gallium orthoniobate (GaNbO4) [P2/c, #13] was studied in r2SCAN with the gap of HSE06, with independent particles, where its imaginary part of the film's refractive index at 193 nm equals 1.42 and its optical constant n of the film at a wavelength of 193 nm equals 2.67.